| Compound | System | Functional | Remark | Result |
|---|---|---|---|---|
| Si0.5Ge0.5(100), with OH on each dimer's Si and H on its Ge, on alternate sides of the row | etch step (*Ge)(*GeH)(*Si)Si(OH) + H2O(g) → (*GeH)(*Si)Si(OH)2 + *GeH (H2O breaking the Si-Ge back bond), at the Si that starts bonded to O at 1.66, Si at 2.36, Ge at 2.39 and Ge at 2.47 Å, whose 2.39 Å bond breaks, 1.22 nm² cell | transition-state theory on HSE06-D3(BJ)//r2SCAN+rVV10 with a ωB97M-V cluster correction | r2SCAN+rVV10 missed its lab check on barriers; one random arrangement of the alloy | log₁₀[r(1 Torr, 25 °C)/s⁻¹] for reaction from the gas phase (r per free site) -15.6; log₁₀[r(1 Torr, 250 °C)/s⁻¹] for reaction from the gas phase (r per free site) -8.4; log₁₀[r(1 Torr, 600 °C)/s⁻¹] for reaction from the gas phase (r per free site) -4.5; log base 10 of the per-second reaction rate constant of the adsorbed species at 25 °C -14.3; log base 10 of the per-second reaction rate constant of the adsorbed species at 250 °C -3.1; log base 10 of the per-second reaction rate constant of the adsorbed species at 600 °C 2.9 |
| an extra Na atom in amorphous Y2O3 | charge +1, mean over cells | DD-PBE0 on r2SCAN geometries | not checked against measurements; a learned potential made the glass | migration barrier over 10 Å from the lowest-energy site 2.63 eV |